First-principles data

According to HSE, Ga at the Sn position complexed with In at the Sn position in rutile SnO2 (most stable configuration of each charge state) (remark: the supercell may bias an open shell's anisotropy; not checked against measurements) has a sensitivity of the defect formation energy to biaxial tensile strain in the (001) plane, charge state -1, electron chemical potential at the VBM of -41 meV/% and a rate of change of formation energy with axial tensile strain, stress applied along [100] only, charge -1, electron chemical potential at the valence band maximum of -9 meV/%.
According to DD-r2SCAN, Al at the Si position complexed with B at the Si position in alpha-quartz SiO2 (most stable configuration of each charge state) (remark: the supercell may bias an open shell's anisotropy; not checked against measurements) has a sensitivity of the defect formation energy to biaxial tensile strain in the (001) plane, charge state -1, electron chemical potential at the VBM of -5 meV/%, a dE_f/dε for uniaxial stress ∥ [100] (ε > 0 in tension, q = -1, EF = E_VBM, min. over orientations) of -34 meV/% and a maximum strain derivative of the defect formation energy over orientations, uniaxial tension along [100], charge state -1, Fermi level at the VBM of 32 meV/%.
According to r²SCAN, Ga at the Hf position complexed with N at the O position in ordered Hf0.5Zr0.5O2 (Pc) (ordered alloy, lowest-energy configuration for each charge state) (remark: the supercell may bias an open shell's anisotropy; not checked against measurements) has a sensitivity of the defect formation energy to biaxial tensile strain in the (001) plane, charge state +1, electron chemical potential at the VBM of -37 meV/% and a rate of change of formation energy with axial tensile strain, stress applied along [100] only, charge +1, electron chemical potential at the valence band maximum of -3 meV/%.
According to HSE, Ba at the Hf position complexed with Sn at the Hf position in monoclinic HfO2 (most stable configuration of each charge state) (remark: the supercell may bias an open shell's anisotropy; not checked against measurements) has a sensitivity of the defect formation energy to biaxial tensile strain in the (001) plane, charge state -1, electron chemical potential at the VBM of -336 meV/% and a rate of change of formation energy with axial tensile strain, stress applied along [100] only, charge -1, electron chemical potential at the valence band maximum of -126 meV/%.
At the HSE level, B at the Si position complexed with a N-on-O antisite defect in sinoite (Si2N2O) (most stable configuration of each charge state) (remark: the supercell may bias an open shell's anisotropy; not checked against measurements) shows a sensitivity of the defect formation energy to biaxial tensile strain in the (001) plane, charge state -1, electron chemical potential at the VBM of 43 meV/% and a rate of change of formation energy with axial tensile strain, stress applied along [100] only, charge -1, electron chemical potential at the valence band maximum of -5 meV/%.
At the r²SCAN level, La on Zr's site next to Nb on Zr's site in monoclinic ZrO2 (P21/c) (in its lowest form at each charge) (remark: the pair may not be bound; the supercell may bias an open shell's anisotropy; not checked against measurements) shows a sensitivity of the defect formation energy to biaxial tensile strain in the (001) plane, charge state -2, electron chemical potential at the VBM of -303 meV/% and a rate of change of formation energy with axial tensile strain, stress applied along [100] only, charge -2, electron chemical potential at the valence band maximum of -156 meV/%.